Calculated properties

r2SCAN gives TiAg₂ (P4/nmm) a R at λ = 450 nm of 68 %, a R at λ = 550 nm of 70 %, a R at λ = 633 nm of 66 % and a R at λ = 650 nm of 65 %. r2SCAN predicts that NiAsP (Pmn2₁) has a mean imaginary part of the interband dielectric function from 800 to 2500 nm of 17. HSE06 predicts that Tl₃MnSn₂Se₆ (C2/m) has a computed band gap Eg of 0.0 eV. r²SCAN+U gives CaMn₂O₄ (P2₁/m) an n-type DOS effective mass of 5.2 m₀, a 300 K effective density of conduction-band states NC of 3e+20 per cm³, an energy offset of the next same-spin conduction band of 0.00 eV, a hole effective mass mp* of 4.9 m₀, a valence-band density-of-states effective mass of 9.5 m₀ and a NV (300 K) of 7.3e+20 per cm³. r²SCAN+rVV10 predicts that KYMgS₃ (P2₁/m) has an n-type DOS effective mass of 0.98 m₀, a 300 K effective density of conduction-band states NC of 2.5e+19 per cm³, an energy separation between the two lowest conduction bands of 0.54 eV, a hole effective mass mp* of 2.2 m₀, a valence-band density-of-states effective mass of 3.4 m₀ and a NV (300 K) of 1.6e+20 per cm³. r2SCAN gives Y₂RhPt₃Si₄ (P4̄m2) a K0 of 172 GPa. r2SCAN predicts that Hf₂Cu₂Zn (P4/mbm) has a closest Cu–Cu contact distance of 2.46 Å, a nearest-neighbour bond length d(Hf–Cu) of 2.63 Å and a nearest-neighbour bond length d(Cu–Zn) of 2.69 Å. r2SCAN gives NaLaSiO4 (Pnma) a La 5d orbital occupancy per atom of 1.1, a centroid of the occupied La 5d PDOS (E_VBM = 0) of -2.65 eV, a La 4f orbital occupancy per atom of 0.2, a centroid of the occupied La 4f PDOS (E_VBM = 0) of -1.67 eV, a Si 3p orbital occupancy per atom of 0.9 and a centroid of the occupied Si 3p PDOS (E_VBM = 0) of -3.58 eV.